First-principles data

Compound  Symmetry  System  Theory  Result
CrPtNi3  C2/m  -  v2-sregTM  N(E) within ~0.2 eV of EF 1.510 states/eV per atom
RhPdZnAl  P4mm  (110)-oriented surface, 6.4 Å thick film  HSE06 hybrid DFT  N(E) within ~0.2 eV of EF 0.285 states/eV per atom
Ru2Ni2Cu  I4/mmm  (110)-oriented surface, 3.7 Å thick film  r2SCAN meta-GGA  N(E) within ~0.2 eV of EF 1.437 states/eV per atom
Rh3Ga  -  (111) film, about 13 Å thick, with Al for the outermost Ga  rev-vdW-DF2  N(E) within ~0.2 eV of EF 1.248 states/eV per atom
Co3CuAl4  P2/m  (110)-oriented surface, 11.5 Å thick film  r2SCAN+rVV10  N(E) within ~0.2 eV of EF 0.545 states/eV per atom
Y2Rh3Si  P63/mmc  (10-10)-oriented surface, 9.5 Å thick film  r2SCAN meta-GGA  N(E) within ~0.2 eV of EF 0.648 states/eV per atom
ScRhCoIn  F-43m  -  DFT-LDA  N(E) within ~0.2 eV of EF 0.357 states/eV per atom; mean magnitude of the group velocity on the Fermi surface 3.397 10⁵ m/s
TaCo4Al5  P4/mmm  (101)-oriented surface, 5.6 Å thick film  vdW-DF  N(E) within ~0.2 eV of EF 0.806 states/eV per atom
Ti2V2W3  R-3m  (10-11)-oriented surface, 11.2 Å thick film  DFT (PBEsol)  N(E) within ~0.2 eV of EF 1.294 states/eV per atom; near-EF spin polarization -5.03 %; maximum atom-resolved spin moment 1.076 μB
B2 ScPt  -  -  HSE06 hybrid DFT  N(E) within ~0.2 eV of EF 0.467 states/eV per atom; mean magnitude of the group velocity on the Fermi surface 9.211 10⁵ m/s
TaPd6Cu5  -  (010)-oriented slab, film thickness ca. 12 Å, Miller indices {110} in the underlying tetragonal lattice, Au substitution at the outermost Cu positions  OFR2  N(E) within ~0.2 eV of EF 0.351 states/eV per atom
MgNi2In4  R-3m  (10-11) surface, 11.1 Å film  r2SCAN meta-GGA  N(E) within ~0.2 eV of EF 0.534 states/eV per atom